crystal, system, theory, remark, result
RhO(cod) adsorbed on Rh(111), "cod: 1,5-cyclooctadiene", RPBE//rev-vdW-DF2, the same calculation in rev-vdW-DF2 missed its lab check, "reaction energy to form it from solid rhodium and gaseous CH4, H2O and H2 9.85 eV"
substitutional Sb on one Si site 0.5 Å below the Si-terminated (112) surface of tetragonal WSi2, -, BEEF-vdW on rescaled rev-vdW-DF2 geometries, the same calculation in rev-vdW-DF2 missed its lab check on pure metals, "substitutional impurity formation energy (μ_Sb set by gaseous SbH3 minus 3/2 H2, μ_Si by bulk solid Si) -1.36 eV; solute segregation energy (zero at the corresponding site 4.4 Å deep, negative where this site is more stable) -2.14 eV"